Simulation summary

Task: estimate the HSE06@PBE result for MgSnO2 in P4mm.
Answer: calculated band gap 2.3 eV

Task: estimate the PET-MAD-S 1.6 (machine-learned potential) result for an atomically thin sheet of PtSe2 (remark: without LO-TO splitting).
Answer: maximum zone-center phonon frequency (no LO-TO splitting) 221 cm-1

Task: estimate the DFT (PBE) result for ZrO2 in P42/nmc.
Answer: static dielectric constant 92
Experimentally, it has a static permittivity of 26 (tetragonal, ceramic, 298 K, at 100 kHz).

Q: What does PBE+D3(BJ) give for PtSnS4 in P-3m1, #164?
A: The cell volume per atom is 20 Å³/atom.